DFT results

Within DFT (r2SCAN), Ni at the bcc Mo Σ19 (116)[1-10] symmetric tilt boundary (substituting for Mo 2.3 Å from the boundary plane, one solute atom per 0.61 nm²) (remark: this method missed its lab check) is found to have an E_seg relative to a substitutional site in bulk Mo (negative if bound) of -0.60 eV.